DFT results

- Nb3AlC (niobium aluminum carbide) (space group Pm-3m, #221): r²SCAN mean atomic volume 15.8 Å3/atom
- intermetallic Ag5Ga2 (space group C2/c, #15): r2SCAN+rVV10 B0 104 GPa
- Sb8Te9 (space group R-3m, #166), (10-11) face: r2SCAN+rVV10 (remark: perhaps lowered by a distortion) surface energy 0.40 J m⁻²
- Cd2BeO3 (cadmium beryllium oxide) (space group Cmc21, #36): HSE calculated Eg (direct) 2.41 eV, calculated Eg (with SOC) 2.19 eV, ρ 6.47 g/cm3, formation energy ΔEcp relative to the most competing phases 60 meV per atom